Simulation summary

formula	symmetry	functional	mean interband ε2 from 800 to 2500 nm
MgAu3Zn	P21/m	DFT (r2SCAN)	42
rhombohedral ThPtAl$_4$Ge$_2$	R$\bar{3}$m	DFT (r2SCAN)	20
monoclinic Ca$_2$InSi	P2$_1$/m	DFT (r2SCAN)	8.0
LaNi4Si4	I4/m	DFT (r2SCAN)	20
orthorhombic NbPtB	Cmcm	DFT (r2SCAN)	35
rhombohedral Ag$_4$GeSb$_3$Te$_8$	R$\bar{3}$m	r²SCAN+rVV10	19
monoclinic YPt$_2$Ge$_3$	C2/m	DFT (r2SCAN)	36
rhombohedral Y$_8$GaAs$_3$Se$_4$	R$\bar{3}$m	DFT (r2SCAN)	9.4
tetragonal LiLa$_2$Ir$_4$Ge$_3$	P$\bar{4}$m2	DFT (r2SCAN)	26
SrRuRhP2	I-4m2	DFT (r2SCAN)	12
MnCoRh4Ga2	P4/mmm	DFT (r2SCAN)	24
Zr4CuC2N	R-3m	DFT (r2SCAN)	23